First-principles data

Within r²SCAN+rVV10, NiCr₂Se₄ in C2/m is found to have a formation energy of -0.7 eV/atom.
pyrochlore Lu2Hf2O7 in Fd-3m was studied in r2SCAN, where its formation energy equals -3.8 eV/atom.
EuAuP in P6₃/mmc was studied in r2SCAN, where its formation energy equals -1.1 eV/atom.
Within r²SCAN+D4, CN2S2Cl2 in C2/m is found to have a formation energy of 0.1 eV/atom.
Na₂SrBi₂O₅ in C2 was studied in r²SCAN+rVV10, where its formation energy equals -1.8 eV/atom.
Within r²SCAN+U, RbNiFeF₆ in Pmmm is found to have a formation energy of -2.6 eV/atom.
Ca₄Fe₂Ti₂O₁₁ in Cc was studied in r²SCAN+U, where its formation energy equals -3.0 eV/atom.
Within r²SCANh, chalcopyrite-type zinc germanium phosphide is found to have a formation energy of -0.3 eV/atom. As measured, it has a formation enthalpy of -96.7 kJ/mol.
FeMoO₄Br in Imm2 was studied in r²SCAN+U+rVV10, where its formation energy equals -1.6 eV/atom.
Within HSE06, barium carbonate in P4bm is found to have a formation energy of -2.3 eV/atom. When BaCO3 (witherite, Pnma) is measured, the formation enthalpy is -284.2 kcal/mol (298 K).
Within r2SCAN, La₂NiVO₆ in P2₁/c is found to have a formation energy of -3.0 eV/atom.
Within PBE, MgCr(BO₃)₂ in R3̄ is found to have a formation energy of -2.3 eV/atom.